DFT results

AlSiCN in P3m1 by diffusion Monte Carlo on cohesion (with LDA's fixed nodes, against r2SCAN+rVV10) → diffusion Monte Carlo correction to the cohesive energy -0.13 eV atom⁻¹